According to optB88-vdW, W6PbGe2P3 (Cmm2) (remark: doubtful: it includes the strain energy of another functional's geometry) has a mixing energy relative to W2GeP and W2PbP in the P4mm structure of 67.26 meV atom⁻¹.